DFT results

When In2B3Sb5 (R3m) is calculated with r2SCAN, the volume per atom is 24 Å3/atom. When VCu (P4/mmm) is calculated with r2SCAN (remark: without LO-TO splitting), the top zone-centre optical mode is 288 cm⁻¹. When La2Rh intermetallic (R-3m) ((0001) in-plane biaxial strain of -0.8%) is calculated with PBEsol (remark: doubtful: it relaxed to a cell whose proportions differ from the given one's by over 8%), the minimum optical phonon frequency ω_min at the Γ point (imaginary modes negative) is 72.39 cm⁻¹. When NbRh2Zn intermetallic (Immm) is calculated with PBEsol, the electronic DOS in a window of about ±0.4 eV centered on the Fermi energy is 0.781 states/eV per atom and the highest zone-center phonon frequency of the computed cell is 224.2 cm⁻¹.